Relaxed structures from a DFT study of SiH3(NMe2) adsorbed on bare anatase TiO2(001)

They can include metastable forms and reference structures, such as a clean host or a free molecule. Learned potentials proposed many of the starting structures, and made any amorphous part.

A slab (C2H9NO72SiTi36), relaxed in r2SCAN+rVV10 with the first 54 atoms held:
121
Lattice="11.3252 0 0 0 11.3252 0 0 0 29" pbc="T T F"
O 3.769 2.027 5
O 7.544 2.027 5
O 11.319 2.027 5
O 3.769 5.802 5
O 7.544 5.802 5
O 11.319 5.802 5
O 3.769 9.577 5
O 7.544 9.577 5
O 11.319 9.577 5
Ti 3.769 3.681 5.552
Ti 7.544 3.681 5.552
Ti 11.319 3.681 5.552
Ti 3.769 7.456 5.552
Ti 7.544 7.456 5.552
Ti 11.319 7.456 5.552
Ti 3.769 11.231 5.552
Ti 7.544 11.231 5.552
Ti 11.319 11.231 5.552
O 1.882 0.134 5.915
O 5.657 0.134 5.915
O 9.432 0.134 5.915
O 1.882 3.909 5.915
O 5.657 3.909 5.915
O 9.432 3.909 5.915
O 1.882 7.684 5.915
O 5.657 7.684 5.915
O 9.432 7.684 5.915
O 3.769 3.637 7.476
O 7.544 3.637 7.476
O 11.319 3.637 7.476
O 3.769 7.412 7.476
O 7.544 7.412 7.476
O 11.319 7.412 7.476
O 3.769 11.187 7.476
O 7.544 11.187 7.476
O 11.319 11.187 7.476
Ti 1.881 3.761 7.87
Ti 5.657 3.761 7.87
Ti 9.432 3.761 7.87
Ti 1.881 7.536 7.87
Ti 5.657 7.536 7.87
Ti 9.432 7.536 7.87
Ti 1.881 11.311 7.87
Ti 5.657 11.311 7.87
Ti 9.432 11.311 7.87
O 1.881 1.839 8.29
O 5.657 1.839 8.29
O 9.432 1.839 8.29
O 1.881 5.614 8.29
O 5.657 5.614 8.29
O 9.432 5.614 8.29
O 1.881 9.389 8.29
O 5.657 9.389 8.29
O 9.432 9.389 8.29
O 1.862 7.505 9.849
O 1.911 3.729 9.868
O 5.627 3.73 9.869
O 9.433 3.724 9.859
O 5.679 7.504 9.85
O 9.431 7.497 9.859
O 1.872 11.278 9.855
O 5.672 11.277 9.853
O 9.437 11.282 9.858
Ti 1.93 1.869 10.284
Ti 5.617 1.868 10.282
Ti 9.435 1.877 10.284
Ti 1.91 5.641 10.277
Ti 5.623 5.641 10.28
Ti 9.43 5.648 10.282
Ti 1.859 9.415 10.254
Ti 5.686 9.415 10.253
Ti 9.436 9.427 10.266
O 3.772 9.336 10.623
O 0.011 1.763 10.687
O 3.771 1.754 10.655
O 7.54 1.762 10.681
O 7.537 5.514 10.68
O 11.318 5.519 10.676
O 3.766 5.645 10.656
O 7.559 9.301 10.656
O 11.312 9.302 10.658
O 9.434 1.99 12.247
O 1.886 5.816 12.232
O 5.641 5.823 12.248
O 9.428 5.763 12.249
O 1.878 9.52 12.206
O 5.67 9.524 12.203
O 9.435 9.563 12.226
O 1.926 1.938 12.278
O 5.627 1.916 12.257
Ti 3.774 9.411 12.509
Ti 0.005 1.768 12.588
Ti 7.542 1.758 12.586
Ti 7.533 5.546 12.586
Ti 11.322 5.547 12.585
Ti 7.556 9.328 12.587
Ti 11.314 9.331 12.59
Ti 3.778 1.653 12.72
Ti 3.761 5.891 12.678
O 0.022 3.879 13.116
O 3.824 3.933 13.102
O 7.503 3.88 13.131
O 3.787 7.709 13.141
O 7.558 7.678 13.145
O 11.307 7.681 13.143
O 3.779 11.242 13.105
O 0.002 0.109 13.154
O 7.547 0.101 13.152
H 3.373 5.668 14.46
Si 3.506 3.976 14.726
N 3.773 2.094 14.817
H 5.858 2.424 14.911
H 5.367 0.721 15.117
H 1.768 1.513 15.134
H 2.11 3.993 15.232
C 5.11 1.758 15.347
H 2.969 0.276 15.528
C 2.755 1.347 15.565
H 4.545 4.326 15.735
H 5.133 1.903 16.433
H 2.73 1.671 16.612

A slab (C2H9NO72SiTi36), relaxed in r2SCAN+rVV10 with the first 54 atoms held:
121
Lattice="11.3252 0 0 0 11.3252 0 0 0 29" pbc="T T F"
O 3.769 2.027 5
O 7.544 2.027 5
O 11.319 2.027 5
O 3.769 5.802 5
O 7.544 5.802 5
O 11.319 5.802 5
O 3.769 9.577 5
O 7.544 9.577 5
O 11.319 9.577 5
Ti 3.769 3.681 5.552
Ti 7.544 3.681 5.552
Ti 11.319 3.681 5.552
Ti 3.769 7.456 5.552
Ti 7.544 7.456 5.552
Ti 11.319 7.456 5.552
Ti 3.769 11.231 5.552
Ti 7.544 11.231 5.552
Ti 11.319 11.231 5.552
O 1.882 0.134 5.915
O 5.657 0.134 5.915
O 9.432 0.134 5.915
O 1.882 3.909 5.915
O 5.657 3.909 5.915
O 9.432 3.909 5.915
O 1.882 7.684 5.915
O 5.657 7.684 5.915
O 9.432 7.684 5.915
O 3.769 3.637 7.476
O 7.544 3.637 7.476
O 11.319 3.637 7.476
O 3.769 7.412 7.476
O 7.544 7.412 7.476
O 11.319 7.412 7.476
O 3.769 11.187 7.476
O 7.544 11.187 7.476
O 11.319 11.187 7.476
Ti 1.881 3.761 7.87
Ti 5.657 3.761 7.87
Ti 9.432 3.761 7.87
Ti 1.881 7.536 7.87
Ti 5.657 7.536 7.87
Ti 9.432 7.536 7.87
Ti 1.881 11.311 7.87
Ti 5.657 11.311 7.87
Ti 9.432 11.311 7.87
O 1.881 1.839 8.29
O 5.657 1.839 8.29
O 9.432 1.839 8.29
O 1.881 5.614 8.29
O 5.657 5.614 8.29
O 9.432 5.614 8.29
O 1.881 9.389 8.29
O 5.657 9.389 8.29
O 9.432 9.389 8.29
O 1.879 3.73 9.856
O 5.653 3.722 9.857
O 9.429 3.731 9.854
O 1.908 7.503 9.851
O 5.658 7.504 9.859
O 9.402 7.504 9.851
O 1.859 11.281 9.866
O 5.654 11.278 9.86
O 9.452 11.28 9.867
Ti 1.835 1.858 10.283
Ti 5.654 1.874 10.282
Ti 9.471 1.859 10.282
Ti 1.905 5.637 10.252
Ti 9.402 5.637 10.252
Ti 5.653 5.651 10.265
Ti 1.851 9.414 10.279
Ti 5.656 9.429 10.284
Ti 9.463 9.414 10.28
O 11.316 5.624 10.621
O 11.319 9.316 10.642
O 3.756 1.756 10.681
O 7.55 1.754 10.678
O 11.317 1.86 10.668
O 3.777 5.519 10.658
O 7.53 5.518 10.658
O 3.769 9.313 10.68
O 7.548 9.316 10.684
O 5.654 1.994 12.246
O 1.887 5.745 12.206
O 9.418 5.742 12.204
O 5.654 5.766 12.227
O 1.864 9.462 12.239
O 1.851 2.005 12.271
O 9.452 2.023 12.255
O 5.658 9.54 12.251
O 9.455 9.454 12.254
Ti 11.316 5.711 12.504
Ti 3.761 1.77 12.583
Ti 7.547 1.777 12.583
Ti 3.773 5.549 12.59
Ti 7.533 5.55 12.589
Ti 3.764 9.302 12.592
Ti 7.548 9.301 12.592
Ti 11.313 2.145 12.718
Ti 11.321 9.255 12.678
O 11.286 0.013 13.095
O 3.743 0.108 13.122
O 7.577 0.117 13.132
O 11.312 3.942 13.093
O 11.306 7.489 13.111
O 3.775 7.637 13.137
O 7.534 7.637 13.137
O 3.765 3.898 13.157
O 7.541 3.899 13.159
H 0.281 9.555 14.469
Si 0.191 11.24 14.731
N 0.005 1.808 14.832
H 9.234 1.596 14.975
H 2.048 2.262 15.103
H 9.822 3.27 15.142
H 1.555 11.16 15.316
C 10.027 2.225 15.384
H 0.942 3.601 15.442
C 1.08 2.522 15.531
H 10.408 10.927 15.676
H 10.02 2.095 16.471
H 1.094 2.247 16.593

A slab (C2H9NO72SiTi36), relaxed in r2SCAN+rVV10 with the first 54 atoms held:
121
Lattice="11.3252 0 0 0 11.3252 0 0 0 29" pbc="T T F"
O 3.769 2.027 5
O 7.544 2.027 5
O 11.319 2.027 5
O 3.769 5.802 5
O 7.544 5.802 5
O 11.319 5.802 5
O 3.769 9.577 5
O 7.544 9.577 5
O 11.319 9.577 5
Ti 3.769 3.681 5.552
Ti 7.544 3.681 5.552
Ti 11.319 3.681 5.552
Ti 3.769 7.456 5.552
Ti 7.544 7.456 5.552
Ti 11.319 7.456 5.552
Ti 3.769 11.231 5.552
Ti 7.544 11.231 5.552
Ti 11.319 11.231 5.552
O 1.882 0.134 5.915
O 5.657 0.134 5.915
O 9.432 0.134 5.915
O 1.882 3.909 5.915
O 5.657 3.909 5.915
O 9.432 3.909 5.915
O 1.882 7.684 5.915
O 5.657 7.684 5.915
O 9.432 7.684 5.915
O 3.769 3.637 7.476
O 7.544 3.637 7.476
O 11.319 3.637 7.476
O 3.769 7.412 7.476
O 7.544 7.412 7.476
O 11.319 7.412 7.476
O 3.769 11.187 7.476
O 7.544 11.187 7.476
O 11.319 11.187 7.476
Ti 1.881 3.761 7.87
Ti 5.657 3.761 7.87
Ti 9.432 3.761 7.87
Ti 1.881 7.536 7.87
Ti 5.657 7.536 7.87
Ti 9.432 7.536 7.87
Ti 1.881 11.311 7.87
Ti 5.657 11.311 7.87
Ti 9.432 11.311 7.87
O 1.881 1.839 8.29
O 5.657 1.839 8.29
O 9.432 1.839 8.29
O 1.881 5.614 8.29
O 5.657 5.614 8.29
O 9.432 5.614 8.29
O 1.881 9.389 8.29
O 5.657 9.389 8.29
O 9.432 9.389 8.29
O 1.904 7.513 9.836
O 1.845 3.725 9.876
O 5.644 3.719 9.869
O 9.484 3.727 9.869
O 5.663 7.502 9.858
O 9.404 7.499 9.852
O 1.887 11.275 9.852
O 5.671 11.286 9.855
O 9.415 11.276 9.859
Ti 1.839 1.861 10.276
Ti 5.654 1.873 10.3
Ti 9.48 1.868 10.28
Ti 1.89 5.644 10.268
Ti 9.449 5.635 10.284
Ti 5.629 5.653 10.295
Ti 1.92 9.407 10.251
Ti 5.653 9.427 10.27
Ti 9.401 9.409 10.25
O 11.318 9.308 10.626
O 3.745 1.742 10.701
O 11.317 1.703 10.666
O 7.574 1.782 10.702
O 7.542 5.509 10.685
O 3.77 5.553 10.669
O 11.32 5.658 10.674
O 3.781 9.319 10.66
O 7.537 9.301 10.658
O 9.445 5.789 12.248
O 1.9 5.915 12.17
O 1.876 9.517 12.2
O 9.43 9.491 12.2
O 5.669 9.592 12.223
O 1.807 1.928 12.273
O 5.662 1.919 12.254
O 9.513 1.981 12.295
O 5.639 5.799 12.262
Ti 11.322 9.379 12.507
Ti 3.746 1.759 12.608
Ti 7.563 1.774 12.602
Ti 3.737 5.535 12.65
Ti 7.533 5.552 12.584
Ti 0.011 6.006 12.618
Ti 7.537 9.329 12.589
Ti 3.781 9.378 12.613
Ti 11.319 1.508 12.723
O 3.83 3.823 12.892
O 7.55 3.883 13.129
O 7.535 7.676 13.138
O 3.735 0.093 13.191
O 7.599 0.113 13.152
O 3.795 7.76 13.197
O 11.282 11.152 13.187
O 11.32 7.723 13.26
O 0.249 4.65 13.76
H 2.446 5.07 14.505
H 2.485 2.884 14.596
H 9.679 3.394 14.595
N 0.16 2.288 14.677
Si 1.371 3.893 14.761
H 1.673 0.864 15.123
H 9.506 1.737 15.229
C 10.146 2.627 15.208
C 0.755 1.257 15.557
H 0.057 0.432 15.699
H 10.239 2.998 16.235
H 1.077 4.139 16.2
H 0.989 1.697 16.534

A slab (C2H9NO72SiTi36), relaxed in r2SCAN+rVV10 with the first 54 atoms held:
121
Lattice="11.3252 0 0 0 11.3252 0 0 0 29" pbc="T T F"
O 3.769 2.027 5
O 7.544 2.027 5
O 11.319 2.027 5
O 3.769 5.802 5
O 7.544 5.802 5
O 11.319 5.802 5
O 3.769 9.577 5
O 7.544 9.577 5
O 11.319 9.577 5
Ti 3.769 3.681 5.552
Ti 7.544 3.681 5.552
Ti 11.319 3.681 5.552
Ti 3.769 7.456 5.552
Ti 7.544 7.456 5.552
Ti 11.319 7.456 5.552
Ti 3.769 11.231 5.552
Ti 7.544 11.231 5.552
Ti 11.319 11.231 5.552
O 1.882 0.134 5.915
O 5.657 0.134 5.915
O 9.432 0.134 5.915
O 1.882 3.909 5.915
O 5.657 3.909 5.915
O 9.432 3.909 5.915
O 1.882 7.684 5.915
O 5.657 7.684 5.915
O 9.432 7.684 5.915
O 3.769 3.637 7.476
O 7.544 3.637 7.476
O 11.319 3.637 7.476
O 3.769 7.412 7.476
O 7.544 7.412 7.476
O 11.319 7.412 7.476
O 3.769 11.187 7.476
O 7.544 11.187 7.476
O 11.319 11.187 7.476
Ti 1.881 3.761 7.87
Ti 5.657 3.761 7.87
Ti 9.432 3.761 7.87
Ti 1.881 7.536 7.87
Ti 5.657 7.536 7.87
Ti 9.432 7.536 7.87
Ti 1.881 11.311 7.87
Ti 5.657 11.311 7.87
Ti 9.432 11.311 7.87
O 1.881 1.839 8.29
O 5.657 1.839 8.29
O 9.432 1.839 8.29
O 1.881 5.614 8.29
O 5.657 5.614 8.29
O 9.432 5.614 8.29
O 1.881 9.389 8.29
O 5.657 9.389 8.29
O 9.432 9.389 8.29
O 1.844 3.732 9.872
O 5.652 3.728 9.863
O 9.471 3.731 9.87
O 1.875 7.508 9.852
O 5.661 7.495 9.859
O 9.435 7.503 9.857
O 1.911 11.277 9.851
O 5.657 11.282 9.859
O 9.395 11.276 9.851
Ti 1.848 1.868 10.272
Ti 5.652 1.878 10.291
Ti 9.455 1.865 10.272
Ti 1.844 5.64 10.286
Ti 5.654 5.649 10.293
Ti 9.476 5.634 10.288
Ti 1.907 9.413 10.252
Ti 5.657 9.426 10.268
Ti 9.408 9.412 10.252
O 11.315 1.723 10.62
O 11.318 9.393 10.636
O 3.754 1.769 10.684
O 7.549 1.778 10.683
O 3.761 5.539 10.684
O 7.559 5.524 10.69
O 11.319 5.65 10.699
O 3.779 9.297 10.656
O 7.536 9.294 10.657
O 1.824 1.886 12.248
O 9.477 1.881 12.245
O 5.651 1.965 12.248
O 1.863 5.821 12.24
O 1.885 9.517 12.2
O 9.428 9.517 12.203
O 5.659 9.551 12.225
O 5.656 5.755 12.256
O 9.465 5.772 12.271
Ti 11.32 9.459 12.537
Ti 11.311 1.443 12.621
Ti 3.748 1.75 12.593
Ti 7.553 1.754 12.595
Ti 3.752 5.544 12.598
Ti 7.557 5.529 12.593
Ti 3.778 9.33 12.59
Ti 7.538 9.319 12.589
Ti 11.319 6.067 12.729
O 3.762 0.085 13.14
O 7.545 0.091 13.138
O 3.736 3.859 13.071
O 7.571 3.857 13.111
O 3.777 7.683 13.146
O 7.545 7.666 13.137
O 11.322 7.784 13.263
O 11.319 11.133 13.333
H 11.294 2.546 13.899
O 0.142 5.125 14.243
H 2.067 1.714 15.119
H 2.502 5.452 15.126
H 3.232 3.055 15.314
Si 1.152 4.968 15.54
C 2.427 2.503 15.8
N 1.363 3.409 16.177
H 11.125 1.985 16.263
H 0.555 5.82 16.595
H 2.834 2.005 16.688
C 0.28 2.75 16.887
H 10.844 3.476 17.179
H 0.658 2.267 17.795
